Calculated properties

SrPtSi [P6_3/mmc] was studied in PBE, where its ρ equals 7.29 g/cm3, its energy relative to competing phases equals 112 meV per atom, its cohesive energy of the solid equals 4.78 eV/atom and its DOS(EF) equals 0.77 per eV per atom.
YPtSn [P6_3mc] was studied in r²SCAN, where its ρ equals 10.05 g/cm3, its energy relative to competing phases equals 68 meV per atom, its cohesive energy of the solid equals 5.47 eV/atom and its DOS(EF) equals 0.62 per eV per atom.